First-principles data

According to vdW-DF, Mg2Cd4Se5S in No. 1 has a conduction-band effective mass of 0.14 mₑ.

At the r2SCAN level, NbOBr3 in No. 39 (in the VOBr3 lattice) shows a conduction-band effective mass of 4.79 mₑ.

According to mBEEF, MgBeSi2As4 in No. 82 (biaxial ε∥ = -3%, (001) plane) has a conduction-band effective mass of 0.34 mₑ.

At the WC level, PbTaNO2 in No. 99 (in the CaTaNO2 lattice) (remark: doubtful) shows a conduction-band effective mass of 0.51 mₑ.